Calculated properties

Compound, Space group, Case, Functional, Remark, Result
SiC, "F-43m, No. 216", "primary C recoil, bonded to 4 Si, 184-atom cell at 0 K, kicked along [0.32 -0.48 1], 26° from pointing at a bonded neighbour, on a line that passes 0.8 Å from the Si atom 1.7 Å ahead", r2SCAN molecular dynamics, not checked against measurements; from the kinematics of one head-on collision with a free atom, minimum incident Xe ion energy to transfer the threshold displacement energy (any surviving defect) 122 eV; minimum electron kinetic energy to reach the recoil threshold for any residual lattice damage 175 keV
gas-phase reaction C6H5NH2 + cyclo[OSiH2OSiH2] → C6H5NHSiH2OSiH2OH, -, second reactant: a molecular model of a siloxane ring of two Si; surface modeled: silica, ωB97X-D3(BJ), -, R_H–N (reacting bond in reactant 1) 1.01 angstrom; first-reactant Mayer bond order for the H–N bond that undergoes reaction 0.98; internuclear distance of the reacting Si–O bond in the second reactant 1.68 angstrom; MBO(Si–O) for the reacting bond in the second reactant 1.06; Hirshfeld charge of the reacting Si atom in the second reactant 0.5 e
amorphous Al2O3 with 7.2 OH per nm², -, "MoCl5 adsorbed on a full inhibitor layer of iodoethane (bound by EtI + H* → C2H5* + HI; 4.5 per nm²), 1.11 nm² cell", rev-vdW-DF2//r2SCAN+rVV10, not checked against measurements; one patch of a glass that a learned potential made; the slab has a lower form, "adsorption energy of the intact molecule, negative when bound -1.10 eV"
substitutional N at the O site in a-InGaZnO with In:Ga:Zn = 3:2:1, -, "at an O site originally bonded to Ga at 1.85 Å, Ga at 1.97 Å, In at 2.25 Å, In at 2.63 Å", DFT-r2SCAN, "a learned potential made the glass; not checked against measurements, and a related check on crystals missed; one site in one model; includes a lasting rearrangement of the glass", E(+/-) - E_VBM 0.31 eV